[rVV10] ordered W₀.₂₅Mo₀.₇₅O₃ (space group Pm): directionally averaged hole effective mass (harmonic mean) = 1.770 mₑ
[GFN1-xTB (tight binding)] AlB₃N₃P (space group Cm), +3% biaxial strain in the (001) plane, other dimensions held (remark: doubtful): directionally averaged hole effective mass (harmonic mean) = 0.493 mₑ
[GGA-PBE] Al₃As₃Ga₂Sb₂ (space group Cm): directionally averaged hole effective mass (harmonic mean) = 0.162 mₑ
[GGA-PBEsol] GeMgO₆Sc₂ (space group P4/mmm) (remark: doubtful): directionally averaged hole effective mass (harmonic mean) = 1.002 mₑ